Computed values

C6 Cr3 Nb2 Ta1 [P$\bar{6}$] by LDA -> D(E) averaged from about 0.4 eV below to about 0.4 eV above E$_F$ 0.439 states/eV per atom
MoTa2VO8 [Cm] by rev-vdW-DF2 -> D(E) averaged from about 0.4 eV below to about 0.4 eV above E$_F$ 0.330 states/eV per atom, spin polarization near the Fermi level -0.56 %, highest spin moment of any atom 1.955 μ_B
thiospinel CoNi$_2$S$_4$, pressure: 8 GPa by PBEsol -> D(E) averaged from about 0.4 eV below to about 0.4 eV above E$_F$ 0.460 states/eV per atom
F1 Mn1 O1 [Pnma], -1% (100) biaxial strain by rev-vdW-DF2 -> D(E) averaged from about 0.4 eV below to about 0.4 eV above E$_F$ 0.214 states/eV per atom, spin polarization near the Fermi level 98.37 %, highest spin moment of any atom 3.698 μ_B, E$_{strain}$ 2.161 meV/atom, mean in-plane stress (negative in compression) -2.721 GPa
Ni3 Pd2 [C2/m], ferromagnetic (010) planes stacked antiferromagnetically by r2SCAN (remark: doubtful) -> D(E) averaged from about 0.4 eV below to about 0.4 eV above E$_F$ 1.148 states/eV per atom
Ag1 Cr2 Te4 [Fd$\bar{3}$m], -0.5% (001) biaxial strain by vdW-DF-cx -> D(E) averaged from about 0.4 eV below to about 0.4 eV above E$_F$ 0.322 states/eV per atom, spin polarization near the Fermi level 37.80 %, highest spin moment of any atom 2.904 μ_B
WV3SeTe7 [Pm], +1% biaxial strain in the (001) plane, other dimensions held by r2SCAN -> D(E) averaged from about 0.4 eV below to about 0.4 eV above E$_F$ 0.640 states/eV per atom
C1 N1 Nb1 Ta1 [P$\bar{6}$], uniaxial strain ∥ [0001]: +2%, transverse dimensions constant by PBE -> D(E) averaged from about 0.4 eV below to about 0.4 eV above E$_F$ 0.355 states/eV per atom, E$_{strain}$ 8.353 meV/atom, uniaxial stress (tension positive) 11.31 GPa
Al7 C1 Cl12 [R$\bar{3}$] by PBE (remark: doubtful) -> D(E) averaged from about 0.4 eV below to about 0.4 eV above E$_F$ 0.182 states/eV per atom
ordered W$_{0.375}$Mo$_{0.625}$N [P$\bar{3}$m1], -1% (0001) biaxial strain by PBEsol -> D(E) averaged from about 0.4 eV below to about 0.4 eV above E$_F$ 0.372 states/eV per atom, E$_{strain}$ 5.432 meV/atom, mean in-plane stress (negative in compression) -8.222 GPa
Ta3AlC2 [P63/mmc], +2% biaxial strain in the (0001) plane, other dimensions held by PBE -> D(E) averaged from about 0.4 eV below to about 0.4 eV above E$_F$ 0.252 states/eV per atom
Mo1 N3 W2 [P$\bar{6}$2c], (11$\bar{2}$0) in-plane biaxial strain of +2%, no out-of-plane cell relaxation by vdW-DF -> D(E) averaged from about 0.4 eV below to about 0.4 eV above E$_F$ 0.478 states/eV per atom
Mo1 O4 Sn1 [Pmn2$_1$] by PBEsol -> D(E) averaged from about 0.4 eV below to about 0.4 eV above E$_F$ 0.226 states/eV per atom, spin polarization near the Fermi level 53.70 %, highest spin moment of any atom 1.715 μ_B
barium [I4/mmm] by LDA -> D(E) averaged from about 0.4 eV below to about 0.4 eV above E$_F$ 1.137 states/eV per atom, polycrystalline shear modulus in the Voigt-Reuss-Hill approximation 11.38 GPa, E$_{Hill}$ 25.92 GPa, total energy with respect to the body-centered cubic phase -4.04 meV/atom, VRH Poisson's ratio 0.139 [lab value: Ba (A2, Im-3m): Young's modulus = 12.8 GPa (298 K); Ba (Im-3m): shear modulus = 5 GPa; Ba (bcc, Im-3m): Poisson's ratio = 0.28 (polycrystal, derived from measured elastic moduli)]
Ag1 O3 Ru1 [Fd$\bar{3}$m], uniaxial strain ∥ [111]: +1.5%, transverse dimensions constant by LDA -> D(E) averaged from about 0.4 eV below to about 0.4 eV above E$_F$ 0.772 states/eV per atom, E$_{strain}$ 1.851 meV/atom, uniaxial stress (tension positive) 3.793 GPa
Hf5 N6 Zr1 [P2/m] by SCAN -> D(E) averaged from about 0.4 eV below to about 0.4 eV above E$_F$ 0.282 states/eV per atom
Ni1 Pd2 Pt5 Si8 [Pm] by PBE -> D(E) averaged from about 0.4 eV below to about 0.4 eV above E$_F$ 0.281 states/eV per atom
GeSi9C2 [Cm], -3% biaxial strain in the (010) plane by AM05 -> D(E) averaged from about 0.4 eV below to about 0.4 eV above E$_F$ 0.114 states/eV per atom
Pd4GeSi3 [P21] by r2SCAN -> D(E) averaged from about 0.4 eV below to about 0.4 eV above E$_F$ 0.299 states/eV per atom
C2 Ta1 W1 [Imma] by PBE (remark: doubtful) -> D(E) averaged from about 0.4 eV below to about 0.4 eV above E$_F$ 0.420 states/eV per atom
Au3Ag4In5 [Cm], -1.5% biaxial strain in the (010) plane by optB88-vdW -> D(E) averaged from about 0.4 eV below to about 0.4 eV above E$_F$ 0.310 states/eV per atom, mean in-plane stress (negative in compression) -1.722 GPa
Nb1 O8 V3 [Cm], FM by r2SCAN -> D(E) averaged from about 0.4 eV below to about 0.4 eV above E$_F$ 0.244 states/eV per atom, spin polarization near the Fermi level 99.93 %, highest spin moment of any atom 1.231 μ_B
ordered TaWGe$_{1.5}$Si$_{2.5}$ [Pm], uniaxial strain ε = +2.4% along [001] by BLYP -> D(E) averaged from about 0.4 eV below to about 0.4 eV above E$_F$ 0.272 states/eV per atom
Ge1 Si1 Sn1 [Pmm2], uniaxial strain ε = -0.75% along [001] by SCAN -> D(E) averaged from about 0.4 eV below to about 0.4 eV above E$_F$ 0.078 states/eV per atom, E$_{strain}$ 0.338 meV/atom, uniaxial stress (tension positive) -0.611 GPa